Computed values

Within DFT (r2SCAN), the Rh-Zr-Sn compound Rh₂ZrSn (space group No. 139) is found to have an interband ε2 (0.5 eV) of 32, an interband ε2 (0.75 eV) of 15, an interband ε2 (1 eV) of 15, an interband ε2 (1.25 eV) of 18, an interband ε2 (1.5 eV) of 19 and an interband ε2 (2 eV) of 21. Within DFT (r2SCAN), the Zr-Ru-Cu compound Zr₄RuCu₃ (space group No. 123) is found to have an interband ε2 (3 eV) of 11 and an interband ε2 (5 eV) of 12. Within DFT (r2SCAN), YPd7Cu5 (space group Imm2) is found to have an interband ε2 (0.5 eV) of 92, an interband ε2 (0.75 eV) of 41, an interband ε2 (1 eV) of 27, an interband ε2 (1.25 eV) of 25, an interband ε2 (1.5 eV) of 26 and an interband ε2 (2 eV) of 19. LaPt2Ga (space group Pnma) was studied in DFT (r2SCAN), where its interband ε2 (0.5 eV) equals 59, its interband ε2 (0.75 eV) equals 35, its interband ε2 (1 eV) equals 30, its interband ε2 (1.25 eV) equals 25, its interband ε2 (1.5 eV) equals 19 and its interband ε2 (2 eV) equals 26. Within DFT (r2SCAN), copper silicide (Cu₂Si) (space group No. 63) is found to have an interband ε2 (3 eV) of 16 and an interband ε2 (5 eV) of 6.8. magnesium manganese oxide (MgMnO₄) (space group No. 20) was studied in r²SCAN+U, where its interband ε2 (3 eV) equals 2.1 and its interband ε2 (5 eV) equals 5.5. Within DFT (r2SCAN), the La-Y-Cu compound LaY₂Cu (space group No. 99) is found to have an interband ε2 (3 eV) of 9.8 and an interband ε2 (5 eV) of 5.5. Within DFT (r2SCAN), the La-Pt-In compound LaPt₂In (space group No. 166) is found to have an interband ε2 (0.5 eV) of 55, an interband ε2 (0.75 eV) of 45, an interband ε2 (1 eV) of 26, an interband ε2 (1.25 eV) of 18, an interband ε2 (1.5 eV) of 17 and an interband ε2 (2 eV) of 11.